{"compound": "VIr4Si5", "space_group": "P3m1, no. 156", "method": "MACE-MPA-0 (machine-learned potential)", "remark": "without LO-TO splitting", "highest zone-center phonon [cm-1]": 362}
{"compound": "Hf3S5Se", "space_group": "Cm, no. 8", "method": "r2SCAN+D3(BJ)", "formation energy [eV/atom]": -1.84}